## clean copper (111) surface, tricarbonyl(trimethylenemethane)ruthenium adsorbed on a full inhibitor layer of acetylacetone (enol) (bound by Hacac → C5H7O2* + ½ H2; 2.7 per nm²), less one molecule per cell,, 1.48 nm² of surface per supercell
transition-state theory on r2SCAN+rVV10 results
remark: not checked against measurements; the inhibitors move aside, over an unknown barrier; with estimated vibrations
k$_B$ T² d ln k$_{des}$/dT for molecular desorption at 250 °C: 1.12 eV
log10(A$_{des}$ / s⁻¹) for molecular desorption at 250 °C: 17.6
log10(k$_{des}$/s⁻¹) for molecular desorption at 150 °C: 4.2
log10(k$_{des}$/s⁻¹) for molecular desorption at 250 °C: 6.8
log10(k$_{des}$/s⁻¹) for molecular desorption at 350 °C: 8.5

## dehydrated amorphous SiO$_2$ with 1.4 free OH groups per nm² and strained, exposed Si atoms, MoCl5 adsorbed on a full inhibitor layer of (dimethylamino)trimethylsilane (bound by SiMe3(NMe2) → SiC3H9* + C2H6N*; 0.7 per nm²), 1.45 nm² of surface per supercell
transition-state theory on HSE06-D3(BJ)//r2SCAN+rVV10 results
remark: not checked against measurements; one patch of a glass that a learned potential made; the slab has a lower form; with estimated vibrations
k$_B$ T² d ln k$_{des}$/dT for molecular desorption at 400 °C: 0.85 eV
log10(k$_{des}$/s⁻¹) for molecular desorption at 250 °C: 8.3
log10(k$_{des}$/s⁻¹) for molecular desorption at 400 °C: 10.2
log10(k$_{des}$/s⁻¹) for molecular desorption at 550 °C: 11.3